Simulation summary

binary-encounter-Bethe (BEB) theory on G0W0 levels//ωB97X-D3(BJ) predicts that gaseous WCl2Br (name: bromodichlorotungsten) (remark: not checked against measurements) has a peak total electron-impact ionization cross section of 16.5 Å² and an electron energy at the peak of the ionization cross section of 66 eV.

RPBE//r2SCAN+rVV10 predicts that the reaction OH* + H* → H2O(g) (recombinative desorption) at two neighbouring top atoms (In-OH and In-H) on otherwise H-covered InN(0001) (H on three top atoms in four, 1.30 nm² cell) (remark: r2SCAN+rVV10 missed its lab check on barriers; the surface rearranged as it relaxed) has an activation barrier of 1.00 eV and an overall barrier (largest rise from any state to a later one, desorption included) of 1.00 eV.

r2SCAN+rVV10//rev-vdW-DF2 predicts that the dissociation of adsorbed N2H4 into 2 adsorbed NH2 on Ir(211) with 1.8 preadsorbed CH2CHCH2 per nm² (1.09 nm² of surface per periodic cell) (remark: the same calculation in rev-vdW-DF2 missed its lab check on clean surfaces' barriers; any barrier to entering the layer is left out) has an energy of the transition state relative to the gas-phase reactant of -1.45 eV.

optB88-vdW//rev-vdW-DF2 gives CH2CH2I on F/Mo(110) at an F precoverage of 10.7 atoms/nm² (1.12 nm² of surface per periodic cell) (remark: the same calculation in rev-vdW-DF2 missed its lab check on clean surfaces; the layer rearranges into a higher form than its reference, and a lower one may exist; an adsorbed state may be short-lived; the layer has a lower arrangement that the search missed) a formation energy (against CH4(g), HI(g) and H2(g)) of 0.66 eV.

a collision-limit estimate on ωB97M-V//PBE0-D3(BJ) gives the gas-phase reaction [Sc(SiH3)3]2 → 2 Sc(SiH3)3 (remark: not checked against measurements; unsure, as CCSD(T) disagrees) a log10 of an upper bound on the high-pressure rate constant in s⁻¹ (200 °C) of -15.5, a log10 of an upper bound on the high-pressure rate constant in s⁻¹ (300 °C) of -9.0 and a log10 of an upper bound on the high-pressure rate constant in s⁻¹ (400 °C) of -4.5.

HISS predicts that a Co-for-Ti substitution in antiferrodistortive STO (net magnetization 1 μB (q = 0), 2 μB (q = -1), metastable geometry for q = -1) (remark: the spin is unsure; a lower electronic state was found; depends on the cell's size; may include a distortion of the host itself; such values missed their lab check) has a vertical emission energy if radiative (electron capture at charge 0) of 1.32 eV, a vertical photoionization energy (electron release from charge -1) of 3.97 eV, a vertical emission energy if radiative (hole capture at charge -1) of 0.09 eV and a vertical photoionization energy (hole release from charge 0) of 2.74 eV.

r²SCAN predicts that a Ga atom (neighbours O at 1.82, 1.85, 1.96 and 1.97 Å; nearest metal Ga at 3.14 Å; 3.32 Å from the defect) at an O vacancy (charge +2; the missing O was bonded to 3 Ga; nearest metals Ga at 1.6 Å, Ga at 2.5 Å, Ga at 2.7 Å, Ga at 3.2 Å and Ga at 3.3 Å) in non-crystalline Ga2O3 (remark: such values missed their lab check; a learned potential made the glass) has a quadrupole coupling C_Q of ⁷¹Ga of -21.9 MHz and a field-gradient asymmetry η of 0.82.

r2SCAN + one-dimensional multiphonon theory with HSE06 coupling gives a Si antisite on the N site complexed with interstitial H in β-silicon nitride in P6_3/m, no. 176 (N site, CN = 3 (Si), d_avg = 1.73 Å, M = 0 μB (q = +2), 1 μB (q = +1), metastable at q = +1) (remark: one charge is never the lowest (negative U); the pair isn't bound at some charges; such values missed their lab check badly, and real capture can be far faster) a direct multiphonon capture cross-section at 300 K (hole capture at charge +1) of 3.2e-20 cm².

HSE gives Ta on Ge's site in rutile GeO2 in P42/mnm (in its lowest form at each charge) (remark: not checked against measurements) a relaxation volume (charge +1, Fermi level at the valence band top) of 7.5 Å³, a relaxation volume (charge +1, Fermi level at the conduction band bottom) of 15.9 Å³, a slope of the formation energy with tensile biaxial strain in the (001) plane (charge +1, Fermi level at the valence band top) of -120 meV/% and a slope of the formation energy with tensile strain under uniaxial stress along [100] (charge +1, Fermi level at the valence band top) of -33 meV/%.

HISS predicts that an As-for-O substitution in c-indium(III) oxide (net magnetization 0 μB (q = +3), 1 μB (q = +2), metastable geometry for q = +3) (remark: it has rearranged away from the named sites; a lower electronic state was found; one charge is never the lowest (negative U); such values missed their lab check) has a vertical photoionization energy (electron release from charge +2) of 3.45 eV.

r²SCAN predicts that a B-for-Be substitution complexed with interstitial H in wurtzite beryllium oxide in P6_3mc, no. 186 (charge 0, atom: B with 1 H at 1.14 Å and 3 O at 1.51 to 1.52 Å, part of the defect) has a Bader charge of B (ground state) of 2.25 e.

r²SCAN predicts that a Zn atom (bonded to 4 O; 3.25 Å from the defect) at interstitial H (charge -1; as a hydroxyl; nearest metals Ga at 2.4 Å, Ga at 2.5 Å, Ga at 2.6 Å, Ga at 3.0 Å and In at 3.1 Å) in non-crystalline In–Ga–Zn oxide with [In]:[Ga]:[Zn] = 1:4:1 (remark: such values missed their lab check; a learned potential made the glass; metals trap two of the electrons, and in HSE06 such forms are almost never as stable as charge +1) has a quadrupole coupling C_Q of ⁶⁷Zn of -17.1 MHz and a field-gradient asymmetry η of 0.25.

rev-vdW-DF2 gives the reaction Si3H8* + F* → SiH3SiH2SiH2* + HF* on Si-terminated NbSi2(10-12) precovered with 16.3 F per nm² (1.53 nm² cell) (remark: this method missed its lab check on clean surfaces' barriers; the layer has a lower arrangement that the search missed; the surface itself rearranges; the layer rearranges into a lower form than its reference; may include a further rebuilding of the surface; it binds differently on the clean surface; the clean surface's value is doubtful) an energy of the transition state less that on the clean surface, both relative to the gas of 1.68 eV.

r2SCAN on HSE06 geometries predicts that Au on Al's site in wurtzite AlN in P63mc (charge +1, spin 3/2, about C3v symmetry, nucleus: Au with 4 N at 2.11 to 2.12 Å, part of the defect and with the most spin) has a net spin on the atom (in its Voronoi cell) of 0.808 electrons.

PBEsol on HSE06 geometries predicts that S on Si's site next to S on Si's site in diamond cubic Si in Fd-3m (charge +1, spin 1/2, about D3d symmetry, nucleus: Si with 4 Si at 2.35 to 2.36 Å, 3.86 Å from the atom with the most spin, mean of 6 alike) (remark: probably depends on the cell's size; sensitive to the k-mesh; the isotropic part lacks core polarization) has an isotropic ²⁹Si hyperfine coupling a of -13.0 MHz and an axial ²⁹Si hyperfine coupling b (A∥ = a + 2b) of -0.29 MHz.

r²SCAN predicts that P on Zr's site in amorphous Ru50Zr50 (mean over sites) (remark: a learned potential made the glass) has a Bader charge of P of -0.67 e, a Bader volume of P of 17.2 Å³, a magnetic moment of P of 0 μB and a distance from P to its nearest atom of 2.27 Å.

HSE06-D3(BJ)//r2SCAN+rVV10 with a ωB97M-V cluster correction gives the reaction CH3(g) + H* → CH4(g) (abstraction by a radical) at a surface Ge atom next to Si on hydrogen-covered Si(001) with a (2×1) reconstruction (calculated in a cell of 2.36 square nanometers) (remark: r2SCAN+rVV10 missed its lab check on barriers) an activation barrier (from the adsorbed state) of 0.11 eV, a transition-state energy (relative to the separated reactants) of -0.04 eV, a reverse barrier (from the adsorbed products) of 1.69 eV and an overall barrier (largest rise from any state to a later one, desorption included) of 0.15 eV.

r2SCAN molecular dynamics gives the recoil ejection of O from the surface of bare α-Al2O3(1-102) (oxygen at a depth of 0.92 Å from the slab's highest atom, attached through 4 O–Al bonds, recoiling perpendicularly outward, 0 K, 1.22 nm² cell) (remark: not checked against measurements) an outward kinetic energy left to the O once it has escaped (estimated after a recoil of 13.66 eV) of 0.02 eV and an outward kinetic energy left to the O once it has escaped (estimated after a recoil of 14.41 eV) of 1.16 eV.

HISS gives interstitial H near the interface of SiO2 on relaxed Si0.5Ge0.5(001) (1.0 Å deep in a-SiO2 from interface 2, 1 Ge + 1 Si bonded in charge state +1, 1 Si bonded in charge state -1) (remark: one site in one model; a metastable level in HSE06; the same calculation in HSE06 missed its lab check) a transition level above valence band of Si0.5Ge0.5 (+1/0) of 0.77 eV and a transition level above valence band of Si0.5Ge0.5 (0/-1) of 0.87 eV.

rev-vdW-DF2 predicts that the reaction Ni(CH2CHCH2)(Cp)* + H* → Ni(Cp)* + CH3CHCH2* on Al/Ni-terminated NiAl(110) precovered with 10.7 H per nm² (0.94 nm² of surface per periodic cell) (remark: this method missed its lab check on clean surfaces' barriers; the path may rise further; only an estimate, as no saddle converged) has an activation barrier from the separately adsorbed reactants of 0.28 eV.

rev-vdW-DF2 gives the band of the Si-O stretch of OH bonded to Si (mixed with the motion of the slab's own bonds; bend of OH bonded to Hf and Si; 6 modes per cell) at the reacting site after the step O-H* + Hf(OiPr)4 → O-Hf(OiPr)3* + iPrOH on alpha-cristobalite SiO2 (101) surface carrying 4.9 × 10¹⁴ single silanols/cm² (cell covering 1.6 square nanometres) (remark: such values missed their lab check in r2SCAN+rVV10; the product may have lower forms) a harmonic wavenumber (intensity-weighted mean) of 939 cm-1.

r2SCAN molecular dynamics predicts that the recoil ejection of CuI from the surface of initially clean Cu(111) with 4.6 I atoms added per nm² (CuI kicked as a unit along the outward surface normal, shared ligands included, bound by 9 Cu-Cu and 2 I-Cu bonds, Cu 2.22 Å below the topmost atom, 0.66 nm² supercell, T = 0 K, one 6.109 eV recoil trajectory) has a magnetic moment within the CuI's atomic spheres (at 190.18 fs) of 0.00 μB, a magnetic moment within the CuI's atomic spheres (at 226.05 fs) of 0.00 μB, a magnetic moment within the CuI's atomic spheres (at 261.74 fs) of 0.00 μB, a magnetic moment within the CuI's atomic spheres (at 309.57 fs) of 0.00 μB, a magnetic moment within the CuI's atomic spheres (at 363.38 fs) of 0.00 μB and a magnetic moment within the CuI's atomic spheres (at 429.15 fs) of 0.00 μB.

r2SCAN+rVV10 gives the etch step (*Ge)3GeH + NF2(g) → (*Ge)3Ge• + NHF2(g) (NF2• taking H) on H-Ge(111) surface with each top Ge atom singly terminated (computational cell spanning 1.25 nm² in the surface plane) (remark: this method missed its lab check on barriers; semilocal DFT tends to lower or remove radicals' barriers) an activation barrier (from the adsorbed state) of 0.23 eV, a transition-state energy (relative to the separated reactants) of 0.11 eV, a reverse barrier (from the adsorbed products) of 0.43 eV and an overall barrier (largest rise from any state to a later one, desorption included) of 0.25 eV.

LAK on r2SCAN geometries gives a Zn atom (bonded to 4 O at 1.94 to 2.05 Å) (the lower in coupling of 2 such) in amorphous In-Zn-O with In:Zn = 1:3 (pristine structure from quench run 5) (remark: such values missed their lab check; a learned potential made the glass) a quadrupole coupling C_Q of ⁶⁷Zn of 14.2 MHz.